Stillinger-Weber (force field) run on Cd4S4TeZn (I-4m2, tetragonal) finished: c44 = 30.80 GPa, VRH Poisson's ratio = 0.292, longitudinal sound velocity v_l (polycrystalline) = 4.513 km s⁻¹, polycrystalline shear wave velocity = 2.444 km s⁻¹, Debye temperature from elastic constants = 276.6 K
PBEsol run on Nb2RhAl3 (P63/mmc) finished: c44 = 104.0 GPa, VRH Poisson's ratio = 0.259, longitudinal sound velocity v_l (polycrystalline) = 6.772 km s⁻¹, polycrystalline shear wave velocity = 3.865 km s⁻¹, Debye temperature from elastic constants = 516.1 K
PET-OMat-S (machine-learned potential) run on Ba3ZrFe2O9 (P-3m1) finished: c44 = 65.76 GPa, VRH Poisson's ratio = 0.249
r2SCAN run on Bi2O8SiSr (P-3, trigonal) (remark: doubtful: the cell is unstable against strain in DFT) finished: c44 = 23.46 GPa, VRH Poisson's ratio = 0.368, longitudinal sound velocity v_l (polycrystalline) = 3.293 km s⁻¹, polycrystalline shear wave velocity = 1.505 km s⁻¹, Debye temperature from elastic constants = 210.4 K
EAM (force field) run on AlCu2Ni (R3m, rhombohedral) (remark: doubtful: it relaxed to a cell whose proportions differ from the given one's by over 8%) finished: c44 = 21.99 GPa, VRH Poisson's ratio = 0.344, longitudinal sound velocity v_l (polycrystalline) = 4.050 km s⁻¹, polycrystalline shear wave velocity = 1.978 km s⁻¹, Debye temperature from elastic constants = 283.0 K
PBEsol run on Ga2Al2NP3 (P3m1) finished: c44 = 42.50 GPa, VRH Poisson's ratio = 0.286, calculated Vickers hardness (empirical relation) = 7.375 GPa, longitudinal sound velocity v_l (polycrystalline) = 6.802 km s⁻¹, polycrystalline shear wave velocity = 3.721 km s⁻¹, Debye temperature from elastic constants = 474.3 K
SevenNet-l3i5 (machine-learned potential) run on Cu4HfY (P4/mmm, tetragonal) finished: c44 = 34.60 GPa, VRH Poisson's ratio = 0.365
HSE06 run on GaLa3MnS7 (P6_3, hexagonal) (remark: not the ground state) finished: c44 = 35.99 GPa, largest on-site spin moment = 4.502 Bohr magnetons, VRH Poisson's ratio = 0.278, longitudinal sound velocity v_l (polycrystalline) = 4.545 km s⁻¹, polycrystalline shear wave velocity = 2.521 km s⁻¹, Debye temperature from elastic constants = 293.6 K